| compound | symmetry | case | functional | cell volume per atom [Å3/atom] |
|---|---|---|---|---|
| AuC2N3 | Cmcm, No. 63 | +2.4% biaxial strain parallel to (001) | HSE06+D3 | 15.9 |
| epsilon-Ni3N | - | +1.2% biaxial strain parallel to (10-10) | BEEF-vdW | 10.2 |
| SbP3O4F4 | P1 | - | rVV10 | 16.1 |
| HfTiCu4In2 | P4/mmm, No. 123 | - | OFR2 | 15.2 |
| Sc3Ga2Al2N7 | R-3m | - | PBEsol | 9.8 |
| GeSe2 | I-42d, No. 122 | -3% biaxial strain parallel to (110) | PET-MAD-S 1.6 (machine-learned potential) | 27.2 |
| InAl2GaBAs5 | Cm, No. 8 | +3% biaxial strain parallel to (001) | r2SCAN | 22.6 |
| HfAg2Zn | Fm-3m, No. 225 | - | HSE06 | 17.6 |
| BaMg2AgZn | I4mm, No. 107 | - | HISS+SOC | 27.1 |
| Ag4Au2TaNbS8 | P-4m2, No. 115 | - | AM05 | 26.2 |
| SrZn2F6 | P-31m, No. 162 | - | PBEsol | 14.1 |
| ZrCo2P2 | P-3m1, No. 164 | at p = 4.5 GPa | PBEsol | 13.4 |